Calculated properties

[r2SCAN meta-GGA] tetragonal Fe5Ga7 [I4mm, No. 107], on the lattice of Fe5Sn7: net magnetic moment = 1.09 μB per atom
[HSE06 hybrid DFT] double perovskite Ba2CuOsO6 (remark: doubtful: the run may have ended in a false, metastable or unconverged electronic or spin state): net magnetic moment = 0.30 μB per atom
[optPBE-vdW] cubic NpZn3 [Pm-3m, No. 221] (remark: not the ground state): net magnetic moment = 0.00 μB per atom
[vdW-DF-C09] Ni2In-type Mn2Sn [P63/mmc], spins alternating (11-20) planes: net magnetic moment = 0.00 μB per atom [measured: Mn2Sn (P63/mmc): saturation moment per atom = 0.9 μB]
[DFT-LDA] trigonal Er2CCl2 [P-3m1, No. 164]: net magnetic moment = 1.20 μB per atom
[DFT (PBEsol)] RhNi4 [I4/mmm], +1% biaxial strain in the (001) plane: net magnetic moment = 0.65 μB per atom
[r2SCAN meta-GGA] tetragonal Sr2CuSeO6 [I4/m, No. 87]: net magnetic moment = 0.10 μB per atom
[DFT (PBEsol)] CaLa2RhO6 [R-3], -0.75% biaxial strain in the (0001) plane: net magnetic moment = 0.10 μB per atom
[DFT (PBEsol)] rhombohedral MnAl2GeO6 [R3, No. 146]: net magnetic moment = 0.50 μB per atom
[DFT (PBEsol)] monoclinic BaMnSb2O8 [C2/m, No. 12]: net magnetic moment = 0.25 μB per atom
[AM05+U+SOC] GdSiO [R-3m]: net magnetic moment = 2.32 μB per atom
[r2SCANh] rhombohedral LaCrH6 [R-3m, No. 166]: net magnetic moment = 0.00 μB per atom
[WC] CuHf [Pm-3m] (remark: doubtful): net magnetic moment = 0.00 μB per atom
[DFT (PBEsol)] monoclinic FeMnO3 [P2_1/m, No. 11], at 12 GPa: net magnetic moment = 1.40 μB per atom
[r2SCAN meta-GGA] monoclinic Fe5B2 [C2/c, No. 15]: net magnetic moment = 1.64 μB per atom
[DFT (PBEsol)] hexagonal HfNi7 [P-6m2, No. 187]: net magnetic moment = 0.14 μB per atom
[AM05] FeGe2 [P4/mmm], spins alternating (110) planes: net magnetic moment = 0.00 μB per atom
[MVS] trigonal Co7Ni2Cu [P3m1, No. 156]: net magnetic moment = 1.41 μB per atom
[HSE06 hybrid DFT] CrS [P63/mmc] (remark: not the ground state): net magnetic moment = 1.66 μB per atom
[DFT-LDA] cubic Fe3Si [Fm-3m, No. 225], -2.4% uniaxial strain along [001]: net magnetic moment = 1.02 μB per atom [measured: unstrained Fe3Si (D0_3, Fm-3m): saturation moment per atom = 1.27 μB (6.5 K, bulk, prepared at 800 C)]
[HSE06 hybrid DFT] tetragonal ScCu2O4 [I4_1/a, No. 88], on the lattice of GdCu2O4: net magnetic moment = 0.14 μB per atom
[DFT (PBEsol)] tetragonal MnFe3Ga4 [P4/mmm, No. 123]: net magnetic moment = 0.46 μB per atom
[WC] tetragonal Ba2MnZn2As2O2 [I4/mmm, No. 139], spins alternating (001) planes: net magnetic moment = 0.00 μB per atom
[r2SCAN meta-GGA] orthorhombic WTi3O8 [Immm, No. 71], -2.4% biaxial strain in the (001) plane: net magnetic moment = 0.15 μB per atom